| crystal | space group | system | theory | remark | result | measured |
|---|---|---|---|---|---|---|
| Ge8SSe2Te5 | No. 1 | Bi_Te defect (site 1 of 5), 1 of 10 replaced | mBEEF | - | calculated HOMO-LUMO gap 0.000 eV | - |
| Sr3PtAlIn2Sn2 | No. 38 | - | DFT-LDA | doubtful: it includes the strain energy of another functional's geometry | ΔH_mix relative to Sr3PtIn3Sn2 (P-62m) and Sr3PtAl3Sn2 (P-62m) -3.096 meV atom⁻¹ | - |
| AuBi | Fm-3m | - | HSE06 hybrid DFT | - | calculated band gap E_g 0.00 eV | - |
| TaRh | No. 129 | - | DFT (PBEsol) | - | calculated band gap E_g 0.00 eV | TaRh (phase not stated): band gap = 0 eV (a metal, no gap) |